Calculated properties

Within DFT-r2SCAN, a neutral arsenic-on-copper antisite (9-fold site) in tetragonal Cu₈CaAs₄ in No. 87 (26-atom cell) is found to have an average outward breathing displacement of the defect's nearest neighbours of 0.090 angstrom and a largest displacement magnitude among host-lattice atoms of 0.295 angstrom.

The neutral polonium vacancy in NiAs-type NiPo (32-atom cell) was studied in DFT-HSE06, where its average DOS within approximately ±0.4 eV of the Fermi level equals 0.453 states/eV per atom.

Within PET-MAD-S 1.6 (machine-learned potential), HgBi2 in P-3m1 is found to have a cell volume per atom of 33.4 Å^3/atom.

Within DFT-r2SCAN, Rh substituting for Co in HfIrCoIn in F-43m (1 in 8) is found to have a ΔE_sub of -1.13 eV.

hexagonal AlTa (112̄0) in No. 194 (8.7 Å film) was studied in DFT-PBEsol, where its surface energy σ equals 2.33 J m-2.

Within SG4, Pd3Cu2 in P4/mmm (remark: doubtful: it includes the strain energy of another functional's geometry) is found to have a heat of formation of -0.07 eV/atom.

K3Ag3As2 in R-3m was studied in DFT-PBEsol, where its elastic constant C33 equals 50.71 GPa, its elastic constant C44 equals 12.32 GPa, its Poisson's ratio (Hill) equals 0.305, its speed of sound (longitudinal, polycrystalline) equals 3.061 km s⁻¹, its polycrystalline shear wave velocity equals 1.622 km s⁻¹ and its Debye temperature from elastic wave velocities equals 180.2 K.

Within r²SCAN+SOC, a silicon dopant on a copper site in tetragonal CuSrO₂ (1 in 8) (remark: doubtful: it includes the strain energy of another functional's geometry) is found to have a ΔE_sub of -5.21 eV.

tetragonal Au₇InGe₂ (100) in No. 139 (6.5 Å film) was studied in DFT-HSE06, where its theoretical band gap E_g equals 0.00 eV.

Within DFT-HSE06, a sheet of rhombohedral PtMn₃S₈ in No. 166 (2 layers) is found to have a net magnetization of 0.75 μB per atom.

Within HLE16, triclinic Pb₇S₃Se₂Te₂ in No. 1 is found to have a theoretical widest DOS gap near the Fermi level E_F of 1.375 eV and a theoretical occupied-unoccupied gap of 1.375 eV.

orthorhombic Al₄CuNiWRu in No. 42 was studied in vdW-DF (remark: doubtful: it includes the strain energy of another functional's geometry), where its heat of formation equals -0.34 eV/atom.

Within DFT-PBEsol, tetragonal Au₂CoSc₃ in No. 123 is found to have an incompressibility of 118 GPa.

Within DFT-PBEsol, orthorhombic NaCNS (010) in No. 62 (10.0 Å film) is found to have a theoretical band gap E_g of 4.14 eV.

A sulfur dopant on an oxygen site (next to 2 Mg and 2 V) in orthorhombic V₂MgO₄ in No. 74 (1 in 16) was studied in HSE03, where its average DOS within approximately ±0.4 eV of the Fermi level equals 0.000 states/eV per atom, its total spin moment m_s of the cell equals 16 μ_B and its highest spin magnetic moment among all atomic sites equals 1.714 μ_B.

Within DFT-r2SCAN, a chlorine dopant on a tellurium site (6-fold site) in rhombohedral GeAs₂Te₄ in No. 166 (1 in 16) is found to have a theoretical widest DOS gap near the Fermi level E_F of 0.388 eV and a theoretical occupied-unoccupied gap of 0.000 eV.

Within CAM-B3LYP, monoclinic Al₄GaB₃N₈ in No. 8 is found to have a theoretical widest DOS gap near the Fermi level E_F of 8.888 eV and a theoretical occupied-unoccupied gap of 8.888 eV.

An aluminum dopant on a zinc site in monoclinic SnZnCu₂O₄ in No. 12 (1 in 4) was studied in SevenNet-l3i5 (machine-learned potential), where its ΔE_sub equals -3.29 eV.

Within DFT-PBEsol, neutral oxygen in an interstitial position in monoclinic AlIn₅P₅As in No. 8 (36-atom cell, from the pure elements) is found to have a defect formation enthalpy ΔH_f of -2.33 eV.

Within r²SCAN+rVV10, NiCo2Ge2 in P-6m2 (remark: not the ground state) is found to have a theoretical band gap E_g of 0.00 eV.

Neutral fluorine in an interstitial position in orthorhombic ordered Sn₀.₅Ge₀.₂₅Si₀.₂₅O₂ in No. 44 (36-atom cell, from the pure elements) was studied in DFT-PBEsol, where its defect formation enthalpy ΔH_f equals 1.53 eV.

tetragonal In₅Nb₂ (100) in No. 127 (10.0 Å film) was studied in OFR2 (remark: doubtful: it includes the strain energy of another functional's geometry), where its surface energy σ equals 1.37 J m-2.

monoclinic Ta₅S₈ in No. 12 was studied in AM05, where its average DOS within approximately ±0.4 eV of the Fermi level equals 0.539 states/eV per atom.

monoclinic SnHgPb₂Te₂Se₂ in No. 10 was studied in SCAN (remark: doubtful: it includes the strain energy of another functional's geometry), where its heat of formation equals -0.32 eV/atom.

Within HLE16, half-Heusler RhThSb is found to have a theoretical widest DOS gap near the Fermi level E_F of 0.636 eV and a theoretical occupied-unoccupied gap of 0.636 eV.

Within PET-OMAD-S (machine-learned potential), a neutral Mg vacancy in Mg2In5Bi in Pbam (32-atom cell, from the pure elements) is found to have a defect formation enthalpy ΔH_f of 0.44 eV.

Sn2Te2Se in R-3m was studied in DFT (LDA) (remark: without LO-TO splitting), where its highest optical phonon frequency at Γ equals 173 1/cm.

Within LDA+U, a bismuth dopant on a germanium site in orthorhombic GeF₂ in No. 19 (1 in 8) is found to have a theoretical widest DOS gap near the Fermi level E_F of 2.041 eV and a theoretical occupied-unoccupied gap of 0.355 eV.

Within r²SCAN+D3(BJ), tetragonal K₂CsAsO₄ (100) in No. 121 (9.6 Å film) is found to have an electron affinity of 1.85 eV.

rhombohedral ordered In₀.₆Ga₀.₄As₀.₄Sb₀.₆ (112̄0) in No. 160 (6.6 Å film) was studied in DFT (LDA), where its ionisation energy equals 4.89 eV.

Within DFT-HSE06, MoPt2-type Pt₂W is found to have an average DOS within approximately ±0.4 eV of the Fermi level of 0.414 states/eV per atom.

The (001) surface of EuI2 in Pnma (8.2 Å film) was studied in DFT-HSE06, where its electron affinity equals 2.95 eV.